Task: estimate the HISS result for a substitutional fluorine impurity (F_O) in amorphous In-Ga-Zn-O of composition In:Ga:Zn = 3:2:1 (at an O site originally bonded to Ga at 1.88 Å, Zn at 2.15 Å, In at 2.17 Å, Ga at 2.25 Å) (remark: a learned potential made the glass; not checked against measurements; one site in one model).
Answer: energy of reaction of ½F2 with the oxygen vacancy of charge 0 to give a filled site of charge +1 (Fermi level at the bottom of the conduction band, negative if energetically favourable) -4.05 eV and energy of reaction of ½F2 with the oxygen vacancy of charge +2 to give a filled site of charge +1 (Fermi level at the bottom of the conduction band, negative if energetically favourable) -5.00 eV

Q: What does DD-PBE0 give for nitrogen substituting for oxygen in amorphous InGaZnO4 generated with a cooling rate of 270 K/ps (O site with bonds of 1.83 Å to Ga, 2.02 Å to Zn, and 2.14 and 2.21 Å to In before substitution) (remark: a learned potential made the glass; not checked against measurements, and a related check on crystals missed; one site in one model)?
A: The energy of reaction of ½N2 with the oxygen vacancy of charge 0 to give a filled site of charge -1 (Fermi level at the bottom of the conduction band, negative if energetically favourable) is -0.62 eV and the energy of reaction of ½N2 with the oxygen vacancy of charge +2 to give a filled site of charge -1 (Fermi level at the bottom of the conduction band, negative if energetically favourable) is -1.85 eV.

Task: estimate the r2SCAN result for N-doped amorphous In-Ga-O (one N_O, In:Ga = 1:2) (O site, original bond lengths 1.84 Å (Ga), 2.11 Å (In), 2.19 Å (In)) (remark: a learned potential made the glass; not checked against measurements, and a related check on crystals missed; one site in one model).
Answer: energy of reaction of ½N2 with the oxygen vacancy of charge 0 to give a filled site of charge -1 (Fermi level at the bottom of the conduction band, negative if energetically favourable) 0.08 eV and energy of reaction of ½N2 with the oxygen vacancy of charge +2 to give a filled site of charge -1 (Fermi level at the bottom of the conduction band, negative if energetically favourable) -0.98 eV

Q: What does DD-PBE0 give for F-doped amorphous Ga-Zn-O (one F_O, Ga:Zn = 1:1) (O site, original bond lengths 1.89 Å (Ga) and 1.94, 1.97, 2.05 Å (Zn)) (remark: a learned potential made the glass; not checked against measurements; one site in one model; includes a lasting rearrangement of the glass)?
A: The energy of reaction of ½F2 with the oxygen vacancy of charge 0 to give a filled site of charge +1 (Fermi level at the bottom of the conduction band, negative if energetically favourable) is -3.16 eV and the energy of reaction of ½F2 with the oxygen vacancy of charge +2 to give a filled site of charge +1 (Fermi level at the bottom of the conduction band, negative if energetically favourable) is -6.09 eV.

Q: What does DD-PBE0 give for amorphous In2O3 with one O atom replaced by F (O site, originally CN = 4 with r(O–In) = 2.10, 2.18, 2.21, 2.22 Å) (remark: a learned potential made the glass; not checked against measurements; one site in one model)?
A: The energy of reaction of ½F2 with the oxygen vacancy of charge +2 to give a filled site of charge +1 (Fermi level at the bottom of the conduction band, negative if energetically favourable) is -3.39 eV.

Task: estimate the HSE06 result for F on O's site in amorphous In-Ga-Zn oxide (In:Ga:Zn = 1:3:6) (at an O site originally bonded to Ga at 1.79 Å, Zn at 1.90 Å, Zn at 2.00 Å) (remark: a learned potential made the glass; not checked against measurements; one site in one model; a lower form of another sort isn't counted).
Answer: energy of reaction of ½F2 with the oxygen vacancy of charge 0 to give a filled site of charge +1 (Fermi level at the bottom of the conduction band, negative if energetically favourable) -3.61 eV and energy of reaction of ½F2 with the oxygen vacancy of charge +2 to give a filled site of charge +1 (Fermi level at the bottom of the conduction band, negative if energetically favourable) -3.47 eV

Q: What does DD-PBE0 give for F-doped amorphous In-Zn-O (one F_O, In:Zn = 1:3) (at an O site with original bond lengths of 1.97, 1.99 and 2.06 Å (Zn–O) and 2.22 Å (In–O)) (remark: a learned potential made the glass; not checked against measurements; one site in one model)?
A: The energy of reaction of ½F2 with the oxygen vacancy of charge 0 to give a filled site of charge +1 (Fermi level at the bottom of the conduction band, negative if energetically favourable) is -4.58 eV and the energy of reaction of ½F2 with the oxygen vacancy of charge +2 to give a filled site of charge +1 (Fermi level at the bottom of the conduction band, negative if energetically favourable) is -4.73 eV.

Q: What does HSE06 (relaxed in HSE06) give for N-doped amorphous In-Zn-O (one N_O, In:Zn = 1:2) (O site, originally CN = 4 with r(O–Zn) = 1.88, 1.92, 1.94, 2.12 Å) (remark: a learned potential made the glass; not checked against measurements, and a related check on crystals missed; one site in one model)?
A: The energy of reaction of ½N2 with the oxygen vacancy of charge 0 to give a filled site of charge -1 (Fermi level at the bottom of the conduction band, negative if energetically favourable) is 1.06 eV and the energy of reaction of ½N2 with the oxygen vacancy of charge +2 to give a filled site of charge -1 (Fermi level at the bottom of the conduction band, negative if energetically favourable) is 1.81 eV.

Task: estimate the HISS result for a substitutional chlorine impurity (Cl_O) in amorphous In-Ga-Zn-O of composition In:Ga:Zn = 4:1:1 (O site, original bond lengths 1.96 Å (Zn) and 2.09, 2.14, 2.20 Å (In)) (remark: a learned potential made the glass; not checked against measurements; one site in one model; includes a lasting rearrangement of the glass).
Answer: energy of reaction of ½Cl2 with the oxygen vacancy of charge 0 to give a filled site of charge +1 (Fermi level at the bottom of the conduction band, negative if energetically favourable) -2.35 eV and energy of reaction of ½Cl2 with the oxygen vacancy of charge +2 to give a filled site of charge +1 (Fermi level at the bottom of the conduction band, negative if energetically favourable) -1.99 eV

Q: What does HSE06 (relaxed in HSE06) give for a substitutional nitrogen impurity (N_O) in amorphous In-Ga-Zn-O of composition In:Ga:Zn = 2:1:3 (at an O position whose bonds measured 1.98 and 2.08 Å to Zn and 2.17 and 2.22 Å to In before the defect was created) (remark: a learned potential made the glass; not checked against measurements, and a related check on crystals missed; one site in one model)?
A: The energy of reaction of ½N2 with the oxygen vacancy of charge 0 to give a filled site of charge -1 (Fermi level at the bottom of the conduction band, negative if energetically favourable) is 0.26 eV and the energy of reaction of ½N2 with the oxygen vacancy of charge +2 to give a filled site of charge -1 (Fermi level at the bottom of the conduction band, negative if energetically favourable) is 0.54 eV.

Q: What does DD-PBE0 give for a substitutional fluorine impurity (F_O) in amorphous In-Ga-Zn-O of composition In:Ga:Zn = 3:1:1 (on a threefold-coordinated O site with In neighbors at 2.06, 2.06 and 2.17 Å in the pristine host) (remark: a learned potential made the glass; not checked against measurements; one site in one model)?
A: The energy of reaction of ½F2 with the oxygen vacancy of charge 0 to give a filled site of charge +1 (Fermi level at the bottom of the conduction band, negative if energetically favourable) is -3.59 eV and the energy of reaction of ½F2 with the oxygen vacancy of charge +2 to give a filled site of charge +1 (Fermi level at the bottom of the conduction band, negative if energetically favourable) is -4.81 eV.

Q: What does HISS give for F-doped amorphous Ga-Zn-O (one F_O, Ga:Zn = 1:5) (O site, originally CN = 4 with r(O–Zn) = 1.89, 1.94, 1.96, 2.19 Å) (remark: a learned potential made the glass; not checked against measurements; one site in one model)?
A: The energy of reaction of ½F2 with the oxygen vacancy of charge 0 to give a filled site of charge +1 (Fermi level at the bottom of the conduction band, negative if energetically favourable) is -3.70 eV and the energy of reaction of ½F2 with the oxygen vacancy of charge +2 to give a filled site of charge +1 (Fermi level at the bottom of the conduction band, negative if energetically favourable) is -4.88 eV.

Q: What does HSE06 (relaxed in HSE06) give for a substitutional nitrogen impurity (N_O) in amorphous In-Ga-Zn-O of composition In:Ga:Zn = 2:1:2 (at an O position whose bonds measured 2.03 and 2.08 Å to Zn and 2.11 and 2.25 Å to In before the defect was created) (remark: a learned potential made the glass; not checked against measurements, and a related check on crystals missed; one site in one model; the glass itself moved as HSE06 relaxed it)?
A: The energy of reaction of ½N2 with the oxygen vacancy of charge 0 to give a filled site of charge -1 (Fermi level at the bottom of the conduction band, negative if energetically favourable) is 0.73 eV and the energy of reaction of ½N2 with the oxygen vacancy of charge +2 to give a filled site of charge -1 (Fermi level at the bottom of the conduction band, negative if energetically favourable) is 1.31 eV.

Q: What does r2SCAN give for Cl-doped amorphous In-Zn-O (one Cl_O, In:Zn = 2:1) (averaged across sites) (remark: a learned potential made the glass; not checked against measurements; the sites that gave a value needn't be typical)?
A: The energy of reaction of ½Cl2 with the oxygen vacancy of charge 0 to give a filled site of charge +1 (Fermi level at the bottom of the conduction band, negative if energetically favourable) is -2.51 eV.

Q: What does HSE06 give for N-doped amorphous In-Ga-O (one N_O, In:Ga = 2:1) (at an O position whose bonds measured 1.87 and 1.89 Å to Ga and 2.41 and 2.47 Å to In before the defect was created) (remark: a learned potential made the glass; not checked against measurements, and a related check on crystals missed; one site in one model)?
A: The energy of reaction of ½N2 with the oxygen vacancy of charge 0 to give a filled site of charge -1 (Fermi level at the bottom of the conduction band, negative if energetically favourable) is -0.90 eV and the energy of reaction of ½N2 with the oxygen vacancy of charge +2 to give a filled site of charge -1 (Fermi level at the bottom of the conduction band, negative if energetically favourable) is -0.31 eV.

Q: What does HSE06 (relaxed in HSE06) give for F on O's site in amorphous In-Ga-Zn oxide (In:Ga:Zn = 1:1:4) (mean over sites) (remark: a learned potential made the glass; not checked against measurements; the sites that gave a value needn't be typical)?
A: The energy of reaction of ½F2 with the oxygen vacancy of charge 0 to give a filled site of charge +1 (Fermi level at the bottom of the conduction band, negative if energetically favourable) is -4.24 eV and the energy of reaction of ½F2 with the oxygen vacancy of charge +2 to give a filled site of charge +1 (Fermi level at the bottom of the conduction band, negative if energetically favourable) is -4.74 eV.

Q: What does HSE06 (relaxed in HSE06) give for Cl on O's site in amorphous In-Ga-Zn oxide (In:Ga:Zn = 1:3:2) (at an O site originally bonded to Ga at 1.85 Å, In at 2.09 Å, In at 2.09 Å) (remark: a learned potential made the glass; not checked against measurements; one site in one model)?
A: The energy of reaction of ½Cl2 with the oxygen vacancy of charge 0 to give a filled site of charge +1 (Fermi level at the bottom of the conduction band, negative if energetically favourable) is -0.77 eV and the energy of reaction of ½Cl2 with the oxygen vacancy of charge +2 to give a filled site of charge +1 (Fermi level at the bottom of the conduction band, negative if energetically favourable) is -1.02 eV.

Task: estimate the DD-PBE0 result for F-doped amorphous Ga-Zn-O (one F_O, Ga:Zn = 2:1) (on a threefold-coordinated O site with Ga neighbors at 1.84, 1.86 and 1.89 Å in the pristine host) (remark: a learned potential made the glass; not checked against measurements; one site in one model).
Answer: energy of reaction of ½F2 with the oxygen vacancy of charge 0 to give a filled site of charge +1 (Fermi level at the bottom of the conduction band, negative if energetically favourable) -3.44 eV and energy of reaction of ½F2 with the oxygen vacancy of charge +2 to give a filled site of charge +1 (Fermi level at the bottom of the conduction band, negative if energetically favourable) -5.71 eV

Task: estimate the HISS result for N-doped amorphous In-Ga-O (one N_O, In:Ga = 3:1) (O site, original bond lengths 1.97 Å (Ga) and 2.12, 2.19, 2.32 Å (In)) (remark: a learned potential made the glass; not checked against measurements, and a related check on crystals missed; one site in one model).
Answer: energy of reaction of ½N2 with the oxygen vacancy of charge +2 to give a filled site of charge -1 (Fermi level at the bottom of the conduction band, negative if energetically favourable) 1.11 eV

Q: What does DD-PBE0 give for a substitutional nitrogen impurity (N_O) in amorphous In-Ga-Zn-O of composition In:Ga:Zn = 5:1:6 (O site, original bond lengths Zn–O 1.99 Å, In–O 2.05 Å, Zn–O 2.12 Å, In–O 2.31 Å) (remark: a learned potential made the glass; not checked against measurements, and a related check on crystals missed; one site in one model)?
A: The energy of reaction of ½N2 with the oxygen vacancy of charge 0 to give a filled site of charge -1 (Fermi level at the bottom of the conduction band, negative if energetically favourable) is 1.08 eV and the energy of reaction of ½N2 with the oxygen vacancy of charge +2 to give a filled site of charge -1 (Fermi level at the bottom of the conduction band, negative if energetically favourable) is -0.03 eV.

Task: estimate the DD-PBE0 result for F-doped amorphous In-Ga-O (one F_O, In:Ga = 1:5) (O site, d(Ga–O) = 1.87, 1.89 Å and d(In–O) = 2.13 Å in the defect-free cell) (remark: a learned potential made the glass; not checked against measurements; one site in one model).
Answer: energy of reaction of ½F2 with the oxygen vacancy of charge 0 to give a filled site of charge +1 (Fermi level at the bottom of the conduction band, negative if energetically favourable) -3.98 eV